Computed values

| Crystal | Case | Theory | Remark | Oxygen-17 quadrupolar coupling C_Q [MHz] |
|---|---|---|---|---|
| amorphous InGaZnO4 of low density (5.53 g/cm³) | O atom (bonded to 2 Ga and 1 Zn; 2.84 Å from the defect) at an O vacancy (charge +2; the missing O was bonded to 2 In and 1 Ga; nearest metals In at 2.1 Å, In at 2.5 Å, Ga at 2.6 Å, Ga at 3.2 Å and Zn at 3.6 Å) | HSE06 on r2SCAN geometries | such values missed their lab check; a learned potential made the glass; includes a lasting rearrangement of the glass | 4.01 |